r²SCAN+rVV10 shifted to the HSE06 gap gives Cs2O2RbRh (space group Pnnm) a long-wavelength limit of the optical refractive index n∞ of 2.07, an ε∞ of 4.29, a real part of the complex refractive index at 589 nm of 2.23, a Δn (long-wavelength limit) of 0.098, a birefringence at a wavelength of 589 nm of 0.144 and a threshold energy for direct absorption of 1 per micrometer of 2.73 eV. r²SCAN+U gives F6K3V (space group C2/m) a NN V–F separation of 1.95 angstrom and a NN K–F separation of 2.53 angstrom. r²SCAN shifted to the HSE06 gap gives CsRh3S5 (space group C2/m) a computed optical absorption onset relative to Eg of 0.49 eV, a threshold energy for direct absorption of 10 per micrometer of 1.81 eV, an α at 589 nm (direct transitions only) of 27 per μm and a limiting efficiency of a 0.5-micrometre-thick solar cell based on the direct absorption spectrum of 19.0 %. r²SCAN+rVV10 gives C8H5F3O2 (space group P21/c) a mean atomic volume of 10 Å3/atom.